DFT results

Be7FeCu8 (space group Cmmm, no. 65), intermediate defect pair / r2SCAN / minimum Fe–Fe separation: 3.796 angstrom
Ti8FeCo7 (space group Cmmm, no. 65), intermediate defect pair / r2SCAN / minimum Fe–Fe separation: 4.224 angstrom
Mg6FePd5In2 (space group P1), close pair / r2SCAN / minimum Fe–Fe separation: 2.545 angstrom